{"formula": "KLaSSe", "sg": "R3m", "xc": "GGA-PBEsol", "mean high-frequency relative permittivity": 5.166, "orientationally averaged refractive index in the long-wavelength limit": 2.273, "birefringence (n_e − n_o)": -0.335}
{"formula": "magnesium diarsenate", "sg": "C2/m", "case": "pressure: 15 GPa", "xc": "PBEsol0", "theoretical bandgap energy [eV]": 7.01}
{"formula": "ordered ReSTe0.75Se0.25", "sg": "R3m", "case": "(0001) in-plane biaxial strain of +0.5%", "xc": "rMS-RPBEl", "strain energy E_s [meV atom⁻¹]": 0.505, "average of the two in-plane principal stresses (tension taken as positive) [GPa]": 0.822}
{"formula": "La2NiZn", "sg": "Amm2", "xc": "GGA-PBEsol", "bulk modulus B_0 [GPa]": 44}